Simulation summary

r2SCAN+rVV10 gives the band of the Mo-O stretch of O bonded to Mo (one mode per cell) at the reacting site after the step O-MoOCl3* + NH3 → O-MoOCl2(NH2)* + HCl (earlier: MoOCl4 binds at O-H and loses Cl as HCl) on hydroxylated α-cristobalite SiO₂(101) (single silanols, 4.9 OH/nm²) (1.6 nm² surface cell) (remark: the product may have lower forms) a mean length of the stretching bonds of 1.652 Å and a Cartesian force constant between the bond's two atoms (along the bond) of 56.3 eV/Å².